Calculated properties

CW (P-6m2, hexagonal), randomly distributed substitutional Ti on W sites, W-site fraction 24%, overall site fraction 11.8/100, no phonons, direction-averaged by PBEsol + Kubo-Greenwood => residual (zero-temperature) resistivity 98.7 μΩ cm, concentration-normalised residual resistivity of the defects 8.4 μΩ cm per % of sites
surface reaction SiF2CH3_ads → CH3_ads + SiF2_ads at the Si/Ti-terminated (0001) surface of Ti5Si3 by optB88-vdW//rev-vdW-DF2 (remark: the same calculation in rev-vdW-DF2 missed its lab check; the program warned about an electronic state) => activation barrier relative to the adsorbed reactant 1.57 eV